First-principles data

Within transition-state theory with Eckart tunneling on CCSD(T)//ωB97X-D3(BJ), the gas-phase reaction HCl + cyclo[NHSiH2NHSiH2] → NH2SiH2NHSiH2Cl (second reactant: a molecular model of a silazane ring of two Si; surface modeled: silicon nitride) (remark: not checked against measurements; a structure keeps a stray imaginary mode) is found to have a log10 of the rate constant in cm³ molecule⁻¹ s⁻¹ (100 °C, high-pressure limit) of -17.9, a log10 of the rate constant in cm³ molecule⁻¹ s⁻¹ (200 °C, high-pressure limit) of -16.9, a log10 of the rate constant in cm³ molecule⁻¹ s⁻¹ (300 °C, high-pressure limit) of -16.3 and a log10 of the rate constant in cm³ molecule⁻¹ s⁻¹ (400 °C, high-pressure limit) of -15.9.

The band of the wag of SiH2 bonded to Cl and Si (one mode per cell) at the reacting site before the step SiH2Cl* → SiH* + HCl(g) (at two bonded surface atoms (Si-SiH2Cl and Si-H)) on (110)-oriented silicon with hydrogen surface termination outside the reaction site (1.3 nm² cell) was studied in PBEsol (remark: not checked against measurements), where its infrared intensity (per cell, field normal to the surface) equals 86 km/mol.

Within r2SCAN, a H–vacancy defect pair (H(i)–V(O)) in c-In2O3 (in its lowest form at each charge) (remark: the pair may not be bound; not checked against measurements) is found to have a lowest principal value of the elastic dipole (positive if it expands the crystal) (charge +3, Fermi level at the valence band top) of 7.8 eV, a middle principal value of the elastic dipole (positive if it expands the crystal) (charge +3, Fermi level at the valence band top) of 10.6 eV and a highest principal value of the elastic dipole (positive if it expands the crystal) (charge +3, Fermi level at the valence band top) of 12.4 eV.

the gas-phase reaction Ga(iPr)Cl2 → GaHCl2 + propene was studied in ωB97M(2)//PBE0-D3(BJ) (remark: the same calculation in ωB97M-V missed its lab check), where its activation enthalpy at 298 K (one step) equals 196.6 kJ/mol.

Within HSE06, polar orthorhombic (Pca21) ZrO2 with Ta on 12.5% of the cation sites and N on 6.25% of the anion sites (stress-free, one quasi-random Zr28Ta4O60N4 cell, single domain, axis 1 the long one and 3 along the polarization as counted from fluorite) (remark: not checked against measurements) is found to have a piezoelectric constant d33 of -1.0 pm/V, a piezoelectric constant d31 of -5.8 pm/V, a piezoelectric constant d32 of -2.5 pm/V, a piezoelectric constant d15 of -5.2 pm/V, a piezoelectric constant d24 of 8.0 pm/V and a piezoelectric constant d33,f of a clamped film (along c) of -3.17 pm/V.

Within transition-state theory on optB88-vdW//r2SCAN+rVV10, the reaction MoOCl4 → MoOCl3* + Cl* on bare (111) face of copper (0.88 nm² cell, gas at 10 Pa) (remark: r2SCAN+rVV10 missed its lab check on sticking probabilities) is found to have a Arrhenius activation energy of the reaction from the adsorbed state (250 °C) of 0.35 eV, a log10 of the rate constant of the reaction from the adsorbed state in s⁻¹ (250 °C) of 9.5, a log10 of the reverse rate constant in s⁻¹ (250 °C) of 8.8 and a log10 of the forward rate per site in s⁻¹, ignoring the reverse reaction (250 °C) of 4.2.

wurtzite GaN with 12.5% Zn and 12.5% Hf on the cation sublattice (stress-free, one quasi-random Ga36Zn6Hf6N48 cell) was studied in r2SCAN+rVV10, where its effective coordination number of N equals 3.9 and its mean bond length of N equals 1.970 Å.

Within r2SCAN, Lu-substituted wurtzite AlN (50% cation-site substitution) (stress-free, one quasi-random Al24Lu24N48 cell) (remark: the same calculation in r2SCAN+rVV10 missed its lab check) is found to have an optical permittivity perpendicular to c of 5.27 and an optical permittivity along c of 5.53.